Within MACE-MPA-0+D3(BJ) (machine-learned potential), LaAlO<sub>3</sub> (Imma) (+2% uniaxial strain along [001], other dimensions held) is found to have an energy difference ΔE with respect to the unstrained lattice of 4.944 meV atom⁻¹ and an applied uniaxial stress (σ > 0 for tension) of 7.118 GPa.